Computed values

compound  symmetry  functional  remark  net magnetic moment μ [μ_B/atom]
LuBiSe3  P21/m  r²SCAN+rVV10  -  0.00
orthorhombic ZnPtCa  Pnma  r2SCAN  -  0.00
tetragonal AgMnLi2P2  P42/mcm  r2SCAN  -  0.00
rhombohedral V2MgH7  R-3m  PBE  -  0.00
rhombohedral Ta2CSe2  R-3m  r²SCAN+rVV10  -  0.00
tetragonal ordered Na0.5Li0.5O3  I-42d  r2SCAN  the magnetic order is undecided  0.00
HfMo4Si3  I4/mcm  PBE  -  0.00
Na3As-type potassium arsenide  -  PBE  -  0.00
orthorhombic boron oxide  Fmm2  r2SCAN  -  0.00
triclinic Fe3La3Na2O12  P1  r²SCAN+U  -  0.55
orthorhombic Mn2O4H  Pmn21  r²SCAN+U  -  1.00
LiLaO2  P4/nmm  r2SCAN  -  0.00
tetragonal cesium hydride  I4/m  r2SCAN  -  0.00
tetragonal WCuBa2O6  I4/mmm  r²SCAN+rVV10  -  0.00
triclinic Ta2Hf3Ca2O13  P-1  r2SCAN  -  0.00
monoclinic FeCuTlKS3  P2/c  r2SCAN  -  0.00
hexagonal Cu2Ba3LiP3  P-62m  r²SCAN+rVV10  -  0.00
rhombohedral tungsten sulfoselenide  R3m  rev-vdW-DF2  -  0.00
HgCdSiTe4  I-4  r2SCAN  -  0.00
orthorhombic Be2CuNi6  Immm  r2SCAN  -  0.24
triclinic Al2Hg5Cl8  P-1  r²SCAN+D4  -  0.00
orthorhombic RhNaH4  Cmcm  r2SCAN  -  0.00
Bi2AuO4Br  I4/mcm  r²SCAN+rVV10  -  0.00
triclinic MnNaAsPO7  P1  PBE+U  -  0.00
tetragonal WMnLaSrO6  I-4  r²SCAN+U  -  0.00
orthorhombic Cd3SbI3  Pmm2  r²SCAN+rVV10  -  0.00
tetragonal In2LiNaPo4  I-4  r²SCAN+rVV10  -  0.00
Rb3Co3F14  C2/m  r²SCAN+U  the magnetic order is undecided  0.30
orthorhombic ScBiSe3  Pnma  PBE  -  0.00
cubic Rh2CdSe4  Fd-3m  r²SCAN+rVV10  -  0.00
rhombohedral PdZnF6  R-3  r²SCAN+rVV10  -  0.00
LiLuPtGe  F-43m  PBE  -  0.00